Calculated properties

Formula & System & Functional & Remark & Magnetic moment within the departing fragment's atomic spheres (at 13.3 fs) [μB] & Magnetic moment within the departing fragment's atomic spheres (at 28.3 fs) [μB] & Magnetic moment within the departing fragment's atomic spheres (at 43.3 fs) [μB] & Magnetic moment within the departing fragment's atomic spheres (at 62.8 fs) [μB] & Magnetic moment within the departing fragment's atomic spheres (at 85.3 fs) [μB] & Magnetic moment within the departing fragment's atomic spheres (at 118.3 fs) [μB] \\
\hline
hydroxylated monoclinic HfO2(001), with 7.6 bridging OH per nm², then modified (OH replaced by F: 5.7 per nm²) & recoil ejection of HfF from the surface, outward-normal kick to the whole HfF group incl. shared ligands, 4 Hf-O, 1 Hf-F and 1 F-Hf bonds to the surface, Hf 1.16 Å below the highest atom, 1.06 nm² cell, 0 K, one trajectory, 16.4 eV recoil, departing fragment = kicked atoms plus ligands that stayed on them, minus any that broke away & r²SCAN molecular dynamics & may be off, as the trajectory didn't conserve energy well & 0.00 & 0.00 & 0.00 & 0.00 & 0.00 & 0.00 \\